DFT results

formula & symmetry & system & functional & remark & result \\
\hline
MgCd2SeTe2 & No. 1 & Sb at the Se position (next to 2 Cd and 2 Mg), 1 in 6 & PBEsol & doubtful: the moment doesn't fit the electron count, so bands are partly filled on this k-mesh & total spin magnetic moment of the cell 0.833 μ_B; largest atomic spin magnetic moment 0.233 μ_B \\
LaPdNi4 & No. 65 & neutral Ni vacancy (8-fold site), 36-atom cell & r2SCAN & - & average outward movement of the atoms coordinating the defect site -0.021 Å; maximum change in position of a host atom 0.051 Å \\
W2TiVO8 & No. 25 & neutral vanadium self-interstitial, 24-atom cell & MS-PBEl & - & D(E) averaged from about 0.4 eV below to about 0.4 eV above EF 0.429 states/eV per atom; spin polarization around the Fermi energy 12.95 %; total spin magnetic moment of the cell 7.961 μ_B; largest atomic spin magnetic moment 2.573 μ_B \\
spinel Si3N4 & - & Rh at the Si position (4-fold site), 4.17% Rh & LAK & - & total spin magnetic moment of the cell 1 μ_B; largest atomic spin magnetic moment 0.617 μ_B \\
GeSb2Te4 & No. 166 & I at the Te position (next to 3 Ge and 3 Te), under +1.5% of biaxial strain in the (0001) plane (on the ordered crystal's own axes), 25% I & LDA & doubtful & D(E) averaged from about 0.4 eV below to about 0.4 eV above EF 0.585 states/eV per atom \\
Sr3Pd4Sb4 & Pmmm & neutral Sr vacancy (12-fold site), 33-atom cell, from the pure elements & PET-OMat-S (machine-learned potential) & - & ΔEf 3.23 eV \\
(10-11)-oriented Ti2V4W3 surface & No. 164 & 10.2 Å film & vdW-DF-C09 & doubtful & electron work function 3.12 eV \\
GeS2 & No. 122 & Pd at the Ge position, 1 in 10 & r2SCAN+rVV10 & - & energy of substitution 2.77 eV \\